Formula	Space group	System	Theory	Result
orthorhombic TaTiLi₂	Pmm2	keeping the Li₂ScTa lattice	PBEsol	mean nearest-neighbor separation 2.747 Å; avg. NN distance at the Ti site (12 neighbors) 2.993 Å
orthorhombic ordered Ge₀.₅Sn₀.₅O₂	Cmmm	+3% [010] uniaxial strain	GW (G₀W₀@PBE)	theoretical band gap 2.43 eV